V3Zn2N (P4132), r2SCAN structure by LAK -> G/A (ballistic) across (001) 0.164 ×10¹⁵ S/m², G/A (ballistic) across (110) 0.159 ×10¹⁵ S/m², G/A (ballistic) across (111) 0.160 ×10¹⁵ S/m²
Pd3In (Pm-3m), r2SCAN structure by LAK -> G/A (ballistic) across (001) 0.709 ×10¹⁵ S/m², G/A (ballistic) across (110) 0.727 ×10¹⁵ S/m², G/A (ballistic) across (111) 0.723 ×10¹⁵ S/m²
Zr5Pb3 (P63/mcm), r2SCAN structure by HSE06 -> G/A (ballistic) across (0001) 0.298 ×10¹⁵ S/m², G/A (ballistic) across (10-10) 0.209 ×10¹⁵ S/m², G/A (ballistic) across (11-20) 0.213 ×10¹⁵ S/m², G/A (ballistic) across (10-11) 0.278 ×10¹⁵ S/m²
Li2PtSb (F-43m), r2SCAN structure by PBEsol -> G/A (ballistic) across (001) 0.637 ×10¹⁵ S/m², G/A (ballistic) across (110) 0.641 ×10¹⁵ S/m², G/A (ballistic) across (111) 0.662 ×10¹⁵ S/m²
tetragonal nickel rhodium phosphide NiRhP (P4/nmm, no. 129), at the r2SCAN equilibrium geometry by HSE06 -> G/A (ballistic) across (001) 0.210 ×10¹⁵ S/m², G/A (ballistic) across (100) 0.219 ×10¹⁵ S/m², G/A (ballistic) across (110) 0.218 ×10¹⁵ S/m², G/A (ballistic) across (101) 0.214 ×10¹⁵ S/m², G/A (ballistic) across (111) 0.214 ×10¹⁵ S/m²
orthorhombic YAuAl intermetallic (Pnma, no. 62), relaxed using the r2SCAN functional, b the shortest axis and c the longest by r2SCAN + SOC -> G/A (ballistic) across (111) 0.447 ×10¹⁵ S/m²
ScPtGe (Pnma), r2SCAN structure, axes b < a < c by PBEsol -> G/A (ballistic) across (001) 0.311 ×10¹⁵ S/m², G/A (ballistic) across (100) 0.414 ×10¹⁵ S/m², G/A (ballistic) across (010) 0.558 ×10¹⁵ S/m², G/A (ballistic) across (110) 0.510 ×10¹⁵ S/m², G/A (ballistic) across (101) 0.380 ×10¹⁵ S/m², G/A (ballistic) across (011) 0.516 ×10¹⁵ S/m²
tetragonal Al$_4$Ca intermetallic (I4/mmm, no. 139), at the r2SCAN equilibrium geometry by LAK -> G/A (ballistic) across (001) 0.253 ×10¹⁵ S/m², G/A (ballistic) across (100) 0.437 ×10¹⁵ S/m², G/A (ballistic) across (110) 0.440 ×10¹⁵ S/m², G/A (ballistic) across (101) 0.416 ×10¹⁵ S/m², G/A (ballistic) across (111) 0.430 ×10¹⁵ S/m²